| formula | system | theory | remark | result |
|---|---|---|---|---|
| a free-standing (001) film of 6 cation layers cut from monoclinic (P21/c) Hf0.5Zr0.5O2 | Hf and Zr in alternate planes, with 1 HCl taken up on each face per 27 Å² cell | r2SCAN+rVV10 | not checked against measurements; sensitive to the arrangement of H | expansion (+) or contraction (−) of the 1–2 cation layer spacing relative to bulk (numbering starts at the face with the higher vacuum level) -1.6 %; expansion (+) or contraction (−) of the 2–3 cation layer spacing relative to bulk (numbering starts at the face with the higher vacuum level) -0.4 %; expansion (+) or contraction (−) of the 3–4 cation layer spacing relative to bulk (numbering starts at the face with the higher vacuum level) -0.4 %; expansion (+) or contraction (−) of the 4–5 cation layer spacing relative to bulk (numbering starts at the face with the higher vacuum level) -0.3 %; expansion (+) or contraction (−) of the 5–6 cation layer spacing relative to bulk (numbering starts at the face with the higher vacuum level) -1.4 % |
| a free-standing (101) film of 12 cation layers cut from polar orthorhombic (Pca21) ZrO2 | polar axis c, with 1 × (F⁻ added on the positive face and O replaced by F on the negative face) per 37 Å² cell | r2SCAN+rVV10 | not checked against measurements | relative change in interlayer spacing from the bulk value for cation layers 1 and 2 (layer 1 at the positive face of the polarisation) -8.4 %; relative change in interlayer spacing from the bulk value for cation layers 2 and 3 (layer 1 at the positive face of the polarisation) 0.4 %; relative change in interlayer spacing from the bulk value for cation layers 3 and 4 (layer 1 at the positive face of the polarisation) 0.3 %; relative change in interlayer spacing from the bulk value for cation layers 4 and 5 (layer 1 at the positive face of the polarisation) -0.3 %; relative change in interlayer spacing from the bulk value for cation layers 5 and 6 (layer 1 at the positive face of the polarisation) -0.4 %; relative change in interlayer spacing from the bulk value for cation layers 6 and 7 (layer 1 at the positive face of the polarisation) 0.1 % |
| freestanding HfO₂ membrane with (111) faces and 5 cation layers, derived from the monoclinic P21/c polymorph | at -3% biaxial strain, bare | r2SCAN+rVV10 | this method missed its lab check | percent change in the distance between cation planes 1 and 2 with respect to the bulk (counting inward from each surface and averaging the two) 0.4 %; percent change in the distance between cation planes 2 and 3 with respect to the bulk (counting inward from each surface and averaging the two) 1.4 % |
| a free-standing (110) film of 3 cation layers cut from rutile (P42/mnm) TiO2 | bare | r2SCAN+rVV10 | this method missed its lab check | percent change in the distance between cation planes 1 and 2 with respect to the bulk (counting inward from each surface and averaging the two) 0.1 % |
| isolated slab of 12 cation layers cleaved from bulk α-Al₂O₃ (corundum, R-3c) along the (10-10) plane | indexed on a 4.8 × 4.8 × 13.0 Å cell, with 3 HF taken up on each face per 62 Å² cell | r2SCAN+rVV10 | not checked against measurements | percent change in the distance between cation planes 1 and 2 with respect to the bulk (counting inward from each surface and averaging the two) 0.9 %; percent change in the distance between cation planes 2 and 3 with respect to the bulk (counting inward from each surface and averaging the two) 2.4 %; percent change in the distance between cation planes 3 and 4 with respect to the bulk (counting inward from each surface and averaging the two) -0.6 %; percent change in the distance between cation planes 4 and 5 with respect to the bulk (counting inward from each surface and averaging the two) 0.3 %; percent change in the distance between cation planes 5 and 6 with respect to the bulk (counting inward from each surface and averaging the two) -0.1 %; percent change in the distance between cation planes 6 and 7 with respect to the bulk (counting inward from each surface and averaging the two) 0.3 % |
| wurtzite AlN (0001) slab model (space group P63mc, 6 cation layers, no substrate) | bare | r2SCAN+rVV10 | this method missed its lab check; it may have no barrier to the lower form; only metastable | relative change in interlayer spacing from the bulk value for cation layers 1 and 2 (layer 1 at the positive face of the polarisation) 0.2 %; relative change in interlayer spacing from the bulk value for cation layers 2 and 3 (layer 1 at the positive face of the polarisation) -1.6 %; relative change in interlayer spacing from the bulk value for cation layers 3 and 4 (layer 1 at the positive face of the polarisation) -1.6 %; relative change in interlayer spacing from the bulk value for cation layers 4 and 5 (layer 1 at the positive face of the polarisation) -1.4 %; relative change in interlayer spacing from the bulk value for cation layers 5 and 6 (layer 1 at the positive face of the polarisation) -1.8 % |